DFT results

A surface W atom (bonded to 10 W, and to Hf of the adsorbate; level with the adsorbate-free surface's top heavy atom) beside the adsorbed product of the step HfCl4 → HfCl3* + Cl* on clean (110) surface of tungsten (surface coverage 0.88 nm⁻²) was studied in r²SCAN on r²SCAN+rVV10 geometries (remark: the product may have lower forms), where its ground-state q_Bader(W) equals -0.29 e and its Q_Bader of W (final state, incl. core-hole charge) equals -0.91 e.